We ran r²SCAN on vacancy-mediated nickel diffusion in Si2Ti (space group Cmcm) (on the Si site, paired with a V_Si, axes a < c < b) and found that its Bader charge of Ni (in the lowest state) is -0.53 e, its magnetic moment of Ni (in the lowest state) is 0 μB, its relaxation volume (in the lowest state) is -6.9 Å³, its shortest Ni-Si distance (in the lowest state) is 2.38 Å and its shortest Ni-Ti distance (in the lowest state) is 2.64 Å.

We ran r²SCAN on amorphous Ga2O3 with one added Ni atom (in the +2 charge state, mean over the most stable site of each cell) (remark: a learned potential made the glass) and found that its Bader charge of Ni is 1.25 e and its net spin moment is 2 μB.